{"formula": "normal Si-O bond near the interface of HfO₂/SiO₂ on Si₀.₇₅Ge₀.₂₅(001) strained to the lattice constant of Si", "case": "1.7 Å into the amorphous SiO2 from interface 1, the upper (001) face of Si0.75Ge0.25 against SiO2, total charge 0, reaction: among the atoms of Si-O + H2O, a step that breaks Hf-O and O-H and forms O-H and Si-O", "xc": "r2SCAN+rVV10", "remark": "one path at one site in one model; an end point may not be fully relaxed; not checked against measurements", "initial-state energy relative to the isolated neutral site and gas-phase H₂O [eV]": -1.84, "EFS relative to neutral site + H₂O(g) [eV]": 0.53}